Simulation summary

Task: estimate the DFT-r2SCAN result for an O_i^{0} center in tetragonal CaMgNiGe2 (I-4m2) (calculated in a cell of 25 atoms).
Answer: DOS near EF (about ±0.4 eV) 0.416 states/eV per atom